DFT results

(110)-oriented C₂WY surface [Pnma], 5.8 Å thick film by GGA-PBEsol → surface energy per unit area 2.56 J m-2
(010)-oriented CdMgSSe surface [Cm], 8.3 Å thick film by r²SCAN → surface energy per unit area 0.45 J m-2